First-principles data

bare, unpassivated (10-10) GaN, Si atom (in C2H7Si; bonded to H and 2 C, and to N of the surface) of reacted SiHMe3 (split into C2H7Si (on N) and CH3 (on Ga)), adsorbate coverage of 1.01 per nm² by r2SCAN ΔSCF on r2SCAN+rVV10 geometries (remark: its lab check passed, but had no case like this; other products may be lower) => Si 2p3/2 binding energy (referenced to the vacuum level of the adsorbate-free surface, calibrated to one measured line) 106.06 eV
(2×2)-O_fcc/Ir(111) at θ_O = 0.25, Si atom (bonded to 3 H, and to Ir of the surface) of intact adsorbed SiH3, adsorbate coverage of 0.98 per nm² by PBEsol ΔSCF on r2SCAN+rVV10 geometries (remark: its lab check passed, but had no case like this; at best metastable, as a reacted form is lower) => BE(Si 2p3/2) relative to the Fermi edge with single-line experimental calibration 98.74 eV
clean Pd(111), Si atom (in ClSi; bonded to Cl, and to 3 Pd of the surface) of reacted Si2Cl6 (split into Cl3Si (on Pd), 2 × Cl (on Pd) and ClSi (on Pd)), adsorbate coverage of 0.95 per nm² by RPBE ΔSCF on r2SCAN+rVV10 geometries (remark: its lab check passed, but had no case like this; other products may be lower) => BE(Si 2p3/2) relative to the Fermi edge with single-line experimental calibration 100.02 eV
H–Si(100)(2×1) with one Si–H bond per dimer atom, surface Si atom (bonded to 3 Si, and to V of the adsorbate; level with the adsorbate-free surface's top heavy atom) beside the adsorbed product of the step Si-H* + VO(OiPr)3 → Si-VO(OiPr)2* + iPrOH, adsorbate coverage of 0.85 per nm² by r2SCAN ΔSCF on r2SCAN+rVV10 geometries (remark: its lab check passed, but had no case like this; the product may have lower forms) => Si 2p3/2 binding energy (referenced to the vacuum level of the adsorbate-free surface, calibrated to one measured line) 103.69 eV, silicon 2p3/2 core-electron binding energy shift (ΔCEBE) from the same level in the substrate -0.16 eV, initial-state Si 2p3/2 chemical shift referenced to the substrate signal -0.18 eV, core-hole screening contribution to the Si 2p3/2 BE shift relative to the substrate signal 0.02 eV
adsorbate-free (100) surface of Si0.5Ge0.5 with p(2×2)-ordered tilted dimers, Si atom (bonded to 3 C and N; one of 2 alike) of intact adsorbed SiMe3(NHSiMe3), adsorbate coverage of 0.82 per nm² by HSE06 ΔSCF on r2SCAN+rVV10 geometries (remark: its lab check passed, but had no case like this; one random arrangement of the alloy) => Si 2p3/2 binding energy (referenced to the vacuum level of the adsorbate-free surface, calibrated to one measured line) 106.52 eV, silicon 2p3/2 core-electron binding energy shift (ΔCEBE) from the same level in the substrate 2.30 eV
bare β-Si3N4(0001), surface Si atom (bonded to 3 N, and to Cl of the adsorbate; 0.3 Å below the adsorbate-free surface's top heavy atom) beside reacted SiHCl3 (split into Cl2HSi (on N and Si) and Cl (on Si)), coverage 0.67 per nm² by HSE06 ΔSCF on r2SCAN+rVV10 geometries (remark: its lab check passed, but had no case like this; the surface is metastable, as it has a lower form; other products may be lower) => Si 2p3/2 binding energy (referenced to the vacuum level of the adsorbate-free surface, calibrated to one measured line) 107.40 eV, silicon 2p3/2 core-electron binding energy shift (ΔCEBE) from the same level in the substrate 0.59 eV
(2×2)-O_hcp/Ru(0001) at θ_O = 0.25, Si atom (bonded to H, and to O and 2 Ru of the surface) of intact adsorbed SiH2, adsorbate coverage of 0.99 per nm² by r2SCAN ΔSCF on r2SCAN+rVV10 geometries (remark: its lab check passed, but had no case like this; a bond of the surface opens) => BE(Si 2p3/2) relative to the Fermi edge with single-line experimental calibration 99.67 eV
clean (010) face of orthorhombic NiSi (Pnma, shortest axis b), surface Si atom (bonded to 4 Ni and Si, and to F of the adsorbate; 0.1 Å above the adsorbate-free surface's top heavy atom; one of 2 alike) beside reacted TaF5 (split into F4Ta (on Si) and F (on Si)), adsorbate coverage of 0.89 per nm² by RPBE ΔSCF on r2SCAN+rVV10 geometries (remark: its lab check passed, but had no case like this; the thin slab distorts; the surface is metastable, as it has a lower form; other products may be lower) => BE(Si 2p3/2) relative to the Fermi edge with single-line experimental calibration 100.13 eV, silicon 2p3/2 core-electron binding energy shift (ΔCEBE) from the same level in the substrate 0.45 eV
uncovered (111) face of CoSi2 with a terminal silicon–cobalt–silicon trilayer, surface Si atom (bonded to 3 Co and Si, and to N of the adsorbate; 0.1 Å above the adsorbate-free surface's top heavy atom) beside intact adsorbed Al(NMe2)3, adsorbate coverage of 0.91 per nm² by r2SCAN ΔSCF on r2SCAN+rVV10 geometries (remark: its lab check passed, but had no case like this) => BE(Si 2p3/2) relative to the Fermi edge with single-line experimental calibration 99.47 eV, silicon 2p3/2 core-electron binding energy shift (ΔCEBE) from the same level in the substrate 0.08 eV, initial-state Si 2p3/2 chemical shift referenced to the substrate signal 0.09 eV, core-hole screening contribution to the Si 2p3/2 BE shift relative to the substrate signal -0.01 eV
bare, unpassivated (111) Cu2O, Si atom (in SiH3; bonded to 3 H, and to 3 Cu of the surface) of reacted Si2H6 (split into SiH3 (on Cu and O) and SiH3 (on Cu)), adsorbate coverage of 0.81 per nm² by HSE06 ΔSCF on r2SCAN+rVV10 geometries (remark: its lab check passed, but had no case like this; another termination may be more stable; the surface is metastable, as it has a lower form; includes a rearrangement of the slab; other products may be lower) => Si 2p3/2 binding energy (referenced to the vacuum level of the adsorbate-free surface, calibrated to one measured line) 105.57 eV
silylated SiO2 (α-cristobalite, (101) face) with 2.4 –OSi(CH₃)₃ and 2.4 residual OH per nm², Si atom (bonded to 2 H, and to O of the surface) of intact adsorbed SiH2, adsorbate coverage of 0.61 per nm² by PBEsol ΔSCF on r2SCAN+rVV10 geometries (remark: its lab check passed, but had no case like this; one of several forms of this termination; at best metastable, as a reacted form is lower) => Si 2p3/2 binding energy (referenced to the vacuum level of the adsorbate-free surface, calibrated to one measured line) 105.13 eV, silicon 2p3/2 core-electron binding energy shift (ΔCEBE) from the same level in the substrate -2.46 eV
clean Cu(100), Si atom (in Cl5Si2; bonded to 2 Cl and Si, and to 2 Cu of the surface) of reacted Si2Cl6 (split into Cl5Si2 (on Cu) and Cl (on Cu)), adsorbate coverage of 0.99 per nm² by PBEsol ΔSCF on r2SCAN+rVV10 geometries (remark: its lab check passed, but had no case like this; other products may be lower) => BE(Si 2p3/2) relative to the Fermi edge with single-line experimental calibration 100.99 eV
OH-terminated m-ZrO2(001) (7.5 bridging OH nm⁻²), Si atom (in C3H9Si; bonded to 3 C, and to O of the surface) of reacted SiMe3Cl (split into C3H9Si (on O) and Cl (on Zr)), adsorbate coverage of 0.93 per nm² by HSE06 ΔSCF on r2SCAN+rVV10 geometries (remark: its lab check passed, but had no case like this; other products may be lower) => Si 2p3/2 binding energy (referenced to the vacuum level of the adsorbate-free surface, calibrated to one measured line) 105.81 eV
monoclinic HfO2(001) after fluorination, with 7.6 F atoms/nm² in bridge sites, Si atom (bonded to 3 H and Si; 2.7 Å above the adsorbate-free surface's top heavy atom) of intact adsorbed Si2H6, adsorbate coverage of 0.95 per nm² by r2SCAN ΔSCF on r2SCAN+rVV10 geometries (remark: its lab check passed, but had no case like this; one of several forms of this termination; the surface is metastable, as it has a lower form) => Si 2p3/2 binding energy (referenced to the vacuum level of the adsorbate-free surface, calibrated to one measured line) 106.03 eV
bare TiSi2 (001) substrate (C54 phase), surface Si atom (bonded to 2 Si and 3 Ti, and to C of the adsorbate; 0.1 Å below the adsorbate-free surface's top heavy atom; one of 2 alike) beside intact adsorbed CF2, adsorbate coverage of 0.64 per nm² by PBEsol ΔSCF on r2SCAN+rVV10 geometries (remark: its lab check passed, but had no case like this; the thin slab distorts; the surface is metastable, as it has a lower form; at best metastable, as a reacted form is lower) => BE(Si 2p3/2) relative to the Fermi edge with single-line experimental calibration 99.42 eV, silicon 2p3/2 core-electron binding energy shift (ΔCEBE) from the same level in the substrate 0.27 eV
hydroxylated α-Al2O3(0001) slab carrying 15.3 bridging OH groups per square nanometer of surface, Si atom (in Cl4Si2; bonded to 3 Cl and Si) of the adsorbed product of the step O-H* + O-Si(SiCl3)Cl2* → (O)2Si(SiCl3)Cl* + HCl (earlier: Si2Cl6 binds at O-H and loses Cl as HCl; SiCl3 = trichlorosilyl), adsorbate coverage of 0.73 per nm² by r2SCAN ΔSCF on r2SCAN+rVV10 geometries (remark: its lab check passed, but had no case like this; the product may have lower forms) => Si 2p3/2 binding energy (referenced to the vacuum level of the adsorbate-free surface, calibrated to one measured line) 107.04 eV
bare, unpassivated (10-10) AlN, Si atom (in C5H16NSi2; bonded to N and 2 C, and to N of the surface) of reacted SiMe3(NHSiMe3) (split into C5H16NSi2 (on Al and N) and CH3 (on Al)), adsorbate coverage of 0.59 per nm² by r2SCAN ΔSCF on r2SCAN+rVV10 geometries (remark: its lab check passed, but had no case like this; other products may be lower) => Si 2p3/2 binding energy (referenced to the vacuum level of the adsorbate-free surface, calibrated to one measured line) 106.26 eV
adsorbate-free 4H-SiC(11-20) surface, surface Si atom (bonded to 3 C, and to Br of the adsorbate; level with the adsorbate-free surface's top heavy atom) beside reacted HBr (split into Br (on Si) and H (on C)), adsorbate coverage of 0.93 per nm² by PBEsol ΔSCF on r2SCAN+rVV10 geometries (remark: its lab check passed, but had no case like this; other products may be lower) => Si 2p3/2 binding energy (referenced to the vacuum level of the adsorbate-free surface, calibrated to one measured line) 105.58 eV, silicon 2p3/2 core-electron binding energy shift (ΔCEBE) from the same level in the substrate 0.01 eV
hydroxylated wurtzite ZnO(10-10) with 3.0 terminal OH, 3.0 bridging OH and 3.0 H2O per nm², Si atom (in C3H9Si; bonded to 3 C, and to O of the surface) of the adsorbed product of the step O-H* + SiMe3(NMe2) → O-SiMe3* + HNMe2, adsorbate coverage of 0.75 per nm² by r2SCAN ΔSCF on r2SCAN+rVV10 geometries (remark: its lab check passed, but had no case like this; the product may have lower forms) => Si 2p3/2 binding energy (referenced to the vacuum level of the adsorbate-free surface, calibrated to one measured line) 105.04 eV
bare anatase TiO2(101), Si atom (bonded to 3 H and N; one of 3 alike) of intact adsorbed trisilylamine, coverage 0.86 per nm² by PBEsol ΔSCF on r2SCAN+rVV10 geometries (remark: its lab check passed, but had no case like this; at best metastable, as a reacted form is lower) => Si 2p3/2 binding energy (referenced to the vacuum level of the adsorbate-free surface, calibrated to one measured line) 106.72 eV
unpassivated diamond (100) 2×1 with symmetric dimers, Si atom (in Cl3Si; bonded to 3 Cl, and to C of the surface) of reacted SiCl4 (split into Cl3Si (on C) and Cl (on C)), adsorbate coverage of 0.99 per nm² by PBEsol ΔSCF on r2SCAN+rVV10 geometries (remark: its lab check passed, but had no case like this; other products may be lower) => Si 2p3/2 binding energy (referenced to the vacuum level of the adsorbate-free surface, calibrated to one measured line) 108.23 eV
clean Co(0001), Si atom (in BrSi; bonded to Br, and to 4 Co of the surface) of reacted SiBr4 (split into BrSi (on Co) and 3 × Br (on Co)), adsorbate coverage of 1.19 per nm² by r2SCAN ΔSCF on r2SCAN+rVV10 geometries (remark: its lab check passed, but had no case like this; other products may be lower) => BE(Si 2p3/2) relative to the Fermi edge with single-line experimental calibration 99.50 eV
bare, unpassivated (100) TiN, Si atom (in SiH3; bonded to 3 H, and to 2 Ti of the surface) of the adsorbed product of the step SiH3(NiPr2) → SiH3* + NiPr2*, adsorbate coverage of 0.86 per nm² by r2SCAN ΔSCF on r2SCAN+rVV10 geometries (remark: its lab check passed, but had no case like this; the product may have lower forms) => BE(Si 2p3/2) relative to the Fermi edge with single-line experimental calibration 99.85 eV
clean Ta(110), Si atom (in F3Si; bonded to 3 F, and to Ta of the surface) of reacted SiF4 (split into F3Si (on Ta) and F (on Ta)), adsorbate coverage of 0.81 per nm² by r2SCAN ΔSCF on r2SCAN+rVV10 geometries (remark: its lab check passed, but had no case like this; other products may be lower) => BE(Si 2p3/2) relative to the Fermi edge with single-line experimental calibration 101.74 eV